DFT results

Task: estimate the HSE06+D3 result for ordered BiSeI0.5Br0.5 (Pm, no. 6) (+1.6% uniaxial strain along [001]).
Answer: longest I bond length in the first coordination shell 3.333 Å and mean strain normal to the load axis -0.607 %